Calculated properties

Q: What does r2SCAN+rVV10 give for ordered RbTa0.5Nb0.5O3 [Imm2] (remark: doubtful)?
A: The harmonic average of the effective mass of holes over crystal directions is 1.683 m0.

Q: What does GLLB-SC give for tetragonal HfO2 (-0.8% uniaxial strain parallel to [110]) (remark: doubtful)?
A: The harmonic average of the effective mass of holes over crystal directions is 1.578 m0.

Task: estimate the DFT (PBEsol) result for Cd3SSeTe [Imm2].
Answer: harmonic average of the effective mass of holes over crystal directions 0.146 m0

Task: estimate the LAK result for Cs3TaO4 [Imm2] (remark: doubtful).
Answer: harmonic average of the effective mass of holes over crystal directions 4.460 m0

Q: What does PBEsol+D3(BJ) give for C5H3I2N [Fmm2] (under 1 GPa pressure)?
A: The harmonic average of the effective mass of holes over crystal directions is 0.749 m0.

Task: estimate the MS2 result for Pb3H4Br2 [P-3m1].
Answer: harmonic average of the effective mass of holes over crystal directions 0.571 m0

In the lab, CdAs2 (I4122) shows a hole mass of 0.094 m_e (tetragonal, single crystal, longitudinal, cyclotron resonance).
Task: estimate the GLLB-SC result for CdAs2 [I4_122] (remark: doubtful).
Answer: harmonic average of the effective mass of holes over crystal directions 0.210 m0

Q: What does DFT (PBEsol) give for ordered Mg0.5Cd0.25Zn0.25Te [I-42m]?
A: The harmonic average of the effective mass of holes over crystal directions is 0.286 m0.